Computed values

C6H6N2O2 in Pna21, pressure: 4 GPa / HSE06+D3 / wavenumber of the lowest-lying optical phonon at the Brillouin zone centre (negative if imaginary) 34.58 cm-1
Ca2NbBiO6 in R3 / HSE (remark: doubtful: it includes the strain energy of another functional's geometry) / enthalpy of formation -2.59 eV/atom
ordered In0.2Al0.4Ga0.4Sb in P1 / r²SCAN / enthalpy of formation -0.23 eV/atom
Na2BiSbO4 in C2 / GGA-PBEsol / enthalpy of formation -1.46 eV/atom
ZnGa2Po4 in Aem2 / GGA-PBEsol / configurational energy (I-4 ordering taken as zero) 5.511 meV atom⁻¹
Na2AgBi3ZrS8 in C2/m / WC (remark: doubtful: it includes the strain energy of another functional's geometry) / enthalpy of formation -0.86 eV/atom
Nb5Al3C in P63/mcm / BEEF-vdW / N(E) within ~0.4 eV of E_F 0.557 states/eV per atom
C6Br4O6Ru2 in C2/m, at 4 GPa / r2SCAN+D3(BJ) / theoretical band-gap energy 2.52 eV
Ag2AuGaF6 in C2/m / DFT-LDA / theoretical direct gap E_g,dir 0.995 eV
CO2 in Pbcn / DFT-LDA / theoretical direct gap E_g,dir 6.606 eV
CrPt2 in Cm / DFT-LDA (remark: doubtful: it includes the strain energy of another functional's geometry) / enthalpy of formation -0.03 eV/atom
TaTi3Bi2P2 in P3m1 / DFT-LDA / theoretical band-gap energy 0.00 eV